Simulation summary

Within HSE06 hybrid DFT, the Nb_Hf defect in monoclinic hafnium oxide [P2₁/c, No. 14] (charge 0, spin 1/2, about C1 symmetry, nucleus: Hf with 7 O at 2.05 to 2.24 Å, 3.4 Å from the atom with the most spin) is found to have a spin density integrated over the atom's Voronoi cell of 0.005 electrons and a d-orbital spin population in the atom's PAW sphere of 0.005 electrons.
Within r2SCAN on HSE06 geometries, the Cl_C–Al_Si complex in 4H-silicon carbide (4H polytype, charge +1, spin 1/2, on the hexagonal site of C and the hexagonal site of Si, about Cs symmetry, nucleus: C with 4 Si at 1.88 to 1.89 Å, 4.39 Å from the atom with the most spin) is found to have a spin density integrated over the atom's Voronoi cell of 0.015 electrons.
Within HSE06 hybrid DFT, the V_O–Sr_Zr complex in monoclinic zirconia (charge -1, spin 1/2, on the O site with 3 Zr at a mean 2.09 Å, about C1 symmetry, nucleus: Zr with 6 O at 2.07 to 2.18 Å, with the most spin) is found to have a spin density integrated over the atom's Voronoi cell of 0.294 electrons, a s contribution to the site's PAW-sphere spin magnetisation of 0.028 electrons, a p-orbital spin population in the atom's PAW sphere of 0.008 electrons, a d-orbital spin population in the atom's PAW sphere of 0.110 electrons and a f-electron spin density integrated over the atomic PAW sphere of 0.001 electrons.